DFT results

When Zn on In's site in bixbyite In2O3 in Ia-3 (charge +1, spin 1, on the In site with 6 O at a mean 2.19 Å, about C2 symmetry, nucleus: In with 6 O at 2.13 to 2.29 Å, 4.79 Å from the atom with the most spin, mean of 2 alike) is calculated with HSE06 (remark: a lower, rearranged state exists; the sign means little, as η is near 1), the quadrupolar coupling constant CQ of ¹¹⁵In is -96.9 MHz and the η is 0.92.